At the GGA-PBEsol level, the coincidence interface of W(110) with N-terminated TiN(111) (lattices matched 14:13 by surface cells, in-plane rotation 0.8°, TiN lattice strained to fit by 0.8% and -2.2%) (remark: not checked against measurements; an idealized interface) shows a work of cleaving inside the W, leaving its interfacial layer attached of 6.71 J/m². According to HSE06 (partly with r²SCAN force constants) + T-matrix and Boltzmann transport, an As atom occupying an In lattice site in ZnInGaO$_4$ (R3m, rhombohedral) (1 × 10²⁰ neutral defects per cm³, ordered configuration, averaged over crystal directions) (remark: the same calculation in r2SCAN missed its lab check; the real, disordered material conducts heat much less well; probably a little high, from the phonon mesh) has a reduction of the lattice thermal conductivity at 300 K of 16 % and an added thermal resistivity at 300 K of 7.6 m K/kW. At the LDA level, a (001) superlattice of rutile TiO2 and GeO2 (5 and 1 cation planes in turn, stress-free) (remark: not checked against measurements) shows an energy relative to 0.833 rutile TiO2 + 0.167 rutile GeO2 of 41.1 meV per formula unit. At the r²SCAN ΔSCF on r²SCAN+rVV10 geometries level, a C atom (bonded to H, C and N; 1.5 Å above the adsorbate-free surface's top heavy atom) of intact adsorbed imidazole on hydroxylated monoclinic HfO$_2$($\bar{1}$11) surface (2.3 terminal OH/nm², 2.3 bridging OH/nm²) (adsorbed at a surface density of 0.76 × 10¹⁴ per cm²) (remark: its lab check passed, but had no case like this) shows a core-level C 1s binding energy (from the vacuum level of the adsorbate-free surface, calibrated to one measured line) of 291.22 eV.